First-principles data

At the r2SCAN+rVV10 on rescaled r2SCAN geometries level, interstitial I in RhSi in Pnma (I takes a site of Si and pushes that atom out, under 1 bar of I2, if no compound forms) (remark: not checked against measurements; the lowest interstitial has a host atom off its site, which may take a high barrier to reach; the small cell strains the interstitial, raising its energy) shows a common logarithm of the equilibrium I-to-host atom ratio in solid solution at 100 °C of -83.9, a common logarithm of the equilibrium I-to-host atom ratio in solid solution at 400 °C of -48.7 and a common logarithm of the equilibrium I-to-host atom ratio in solid solution at 800 °C of -32.3.

According to LAK on r2SCAN geometries, cubic SrTiO3 (Pm-3m) with Y on 6.25% of the Sr sites (1.0×10²¹ cm⁻³) (periodic array of neutral dopants, at the undoped r2SCAN lattice, no spin-orbit coupling) (remark: the same calculation in HSE06 missed its lab check; forms that distort the whole host were lower) has a calculated dopant-induced band-gap change ΔE$_{g}$ between host-derived band edges of 0.104 eV.

According to PBEsol with a finer k-mesh on r2SCAN+rVV10 geometries, the Mo(110)/w-Al$_{0.67}$Sc$_{0.33}$N(0001)/Mo(110) capacitor in short circuit (8 cation planes thick, ordered alloy with zigzag chains of the rarer cation, at -1% biaxial strain, bcc Mo strained to fit the film, abrupt single-domain model) (remark: the same calculation in HSE06 missed its lab check; the electrode is strained by up to 5.3%) has a φ$_{Bn}$ at the interface where P points from the electrode into the film of 0.79 eV, an n-type Schottky barrier with polarisation pointing towards the interface of 0.72 eV, a Schottky barrier for holes Φ$_{Bp}$ (P away from the contact) of 2.04 eV and a hole Schottky barrier height with polarization pointing toward the interface of 2.11 eV.

At the LAK on r2SCAN geometries level, an O atom (bonded to 4 Zn; 3.29 Å from the defect) at interstitial H (charge -1; as a hydroxyl; nearest metals Zn at 2.3 Å, In at 2.5 Å, Zn at 2.6 Å, In at 2.8 Å and In at 2.8 Å) in amorphous phase of In-Ga-Zn-O with 2:1:3 cation stoichiometry (remark: such values missed their lab check; a learned potential made the glass; it may ionize in a larger cell; metals trap two of the electrons, and in HSE06 such forms are almost never as stable as charge +1) shows a ¹⁷O quadrupolar coupling constant C_Q of -2.71 MHz.

At the G0W0@ωB97X-D3(BJ)//ωB97X-D3(BJ) level, gaseous CrO2Me2 (name: dimethyldioxochromium) (remark: not checked against measurements) shows an ionization energy of occupied level 13, counted from the highest, degenerate levels grouped of 28.4 eV.

At the r2SCAN+rVV10//rev-vdW-DF2 level, H* on Mo(321) with 2.7 pre-adsorbed CH$_{2}$CHCH$_{2}$* per nm² (surface cell area 1.11 nm²) (remark: the same calculation in rev-vdW-DF2 missed its lab check on clean surfaces) shows a ΔE$_{form}$, H$_{2}$(g) reference of -0.83 eV and an adsorption energy penalty vs. the clean surface (positive = weaker binding) of 0.07 eV.

According to PBEsol on r2SCAN geometries, Nb at an Ta site in a-Cu$_{50}$Ta$_{50}$ (arithmetic mean over sites) (remark: not checked against measurements; a learned potential made the glass; only 2 sites gave a value; sites were chosen for an easy hop of the host's atom) has a dopant–vacancy pair binding energy, adjacent Ta vacancy, positive if attractive of 0.00 eV and a ΔE‡ for the hop into a neighboring Ta vacancy of 0.31 eV.

According to r²SCAN, Na on Ga's site in wurtzite GaN in P63mc (charge -2, C3v symmetry, local vibrational mode: the 4th highest of 7, mostly of atoms other than the defect's Na, 2-fold degenerate) (remark: may lie within the host's longitudinal optical band) has a ν$_{harm}$ of 750 cm^-1.

At the rev-vdW-DF2 level, the band of the up-and-down vibration of H bonded to three Ru (one mode per cell) at the reacting site before the step Cl* + H* → HCl (earlier: HCl dissociates at a bond to H) on adsorbate-free Ru(0001) (cell area 1.0 nm²) (remark: not checked against measurements) shows a per-cell infrared absorption intensity for light polarized normal to the surface of 0.2 km/mol.

At the RPBE on r2SCAN geometries level, Nb diffusing by the vacancy mechanism in NiAl in Pm-3m, No. 221 (Al-site substitutional–vacancy pair, vacancy also on the Al site) (remark: not checked against measurements; in the lowest pair an atom of Ni has filled the Al vacancy and left its own site empty) shows a binding energy of the solute–vacancy pair (positive values mean binding) of 0.30 eV.

According to HSE06 (partly with r2SCAN force constants) + T-matrix, a $\mathrm{Mo_{Sn}}$ center in rutile SnO$_{2}$ in P4$_{2}$/mnm, No. 136 (defect charge of +2) (remark: not checked against measurements; the defect's scattering is probably a little low; a charged defect's resonance can depend on the cell's size; the change in the bonds probably reaches beyond the atoms calculated) has a lowest resonant phonon-scattering frequency, sharp or broad, from the scattering phase shifts of 1.7 THz.

At the rev-vdW-DF2 level, the band of the C-H stretch of CH3 bonded to Si (the higher in wavenumber of 2 such; one mode per cell) at the reacting site after the step SiMe3Cl → SiMe3* + Cl* on clean α-Al$_{2}$O$_{3}$(0001) surface (cell area 1.4 nm²) (remark: other bonds also changed, which the equation doesn't show; the product may have lower forms) shows a mean length of the bonds involved in the stretch of 1.107 Å.